## GeSi6Sn (Pmm2, No. 25), at a pressure of 1 GPa
DFT-HSE06 results
mean atomic volume: 21.8 Å³ per atom

## AlCu2Ta (P4mm, No. 99)
DFT-PBEsol results
Debye temperature from elastic constants: 361.3 K

## Cu2S3SeSnZn (P1, No. 1), +1% [010] uniaxial strain
DFT-HSE06 results
calculated minimum direct band gap: 1.184 eV

## InSiTe3 (P-31m, No. 162)
r2SCAN+D3(BJ) results
remark: without LO-TO splitting
highest optical phonon frequency at Γ: 490 1/cm

## bcc sodium
DFT-PBEsol results
electron-phonon interaction constant lambda: 0.198
electron MFP at 300 K: 37.46 nm
lab value: electron–phonon coupling constant = 0.16 (empirical, from tunnelling, Tc and specific heat)

## Al3GaInP5 (Imm2, No. 44)
DFT-PBEsol results
longitudinal sound speed in the polycrystalline material: 6.538 km s⁻¹
transverse wave speed cT in a polycrystalline solid: 3.638 km s⁻¹
Debye temperature from elastic constants: 435.2 K

## rubidium azide (P4/mmm, No. 123)
DD-RSH-CAM results
calculated minimum direct band gap: 7.375 eV

## GeMgO8Sb2 (C2/m, No. 12)
DFT-PBEsol results
mean atomic volume: 12.5 Å³ per atom

## AlHNaSb (P6_3mc, No. 186), lattice fixed to that of NaAlAsH
DFT-HSE06 results
remark: without LO-TO splitting
highest optical phonon frequency at Γ: 1737 1/cm

## BaS5Sr4 (I4/mmm, No. 139)
SOGGA11 results
formation energy per atom: -1.90 eV per atom

## InAl2Sn (Fm-3m)
DFT-PBEsol results
remark: without LO-TO splitting
highest optical phonon frequency at Γ: 159 1/cm

## Cu3Ga2 (C2/m, No. 12)
SCAN+rVV10 results
remark: doubtful: it includes the strain energy of another functional's geometry
formation energy per atom: -0.08 eV per atom

## AlHgKS4Zn (C2, No. 5)
DFT-r2SCAN results
avg. distance from Hg to its 2 NNs: 2.401 Å
avg. distance from Zn to its 2 NNs: 2.235 Å

## anatase-type NOTa, -1.5% biaxial strain parallel to (001)
TASK results
calculated band gap: 2.53 eV
lab value: unstrained NOTa (P21/c): band gap = 2.5 eV

## HfN4NbZr2 (Pmmm, No. 47)
DFT-PBEsol results
formation energy per atom: -1.79 eV per atom

## CGe3Si6 (Cm, No. 8), -1.5% [001] uniaxial strain
DFT-r2SCAN results
mean atomic volume: 18.6 Å³ per atom

## O4Pb3Sr (Pm-3m, No. 221)
DFT (LDA) results
mean atomic volume: 16.8 Å³ per atom

## fluorine (I4/m, No. 87), at a pressure of 2 GPa
r2SCAN+D3(BJ) results
remark: doubtful
mean atomic volume: 13.1 Å³ per atom

## tin(II) telluride (R-3m, No. 166), +1.5% biaxial strain parallel to (0001)
r2SCAN+rVV10 results
E_strain: 3.559 meV per atom
mean biaxial stress (tension positive): 1.121 GPa

## CaGa2N4Si (I-42m, No. 121)
r2SCAN+D3(BJ) results
conduction-band effective mass: 0.24 m_0

## I6MnSr2 (P-31m, No. 162)
r2SCAN+rVV10 results
mean atomic volume: 41.7 Å³ per atom

## RbIrTe2 (P-3m1)
PBEsol+SOC results
conduction-band effective mass: 0.29 m_0

## TiNbRu (I4mm)
r2SCAN+SOC results
formation energy per atom: -0.48 eV per atom

## SiTe2 (Ibam), at 6 GPa
DFT (LDA) results
remark: without LO-TO splitting
highest optical phonon frequency at Γ: 390 1/cm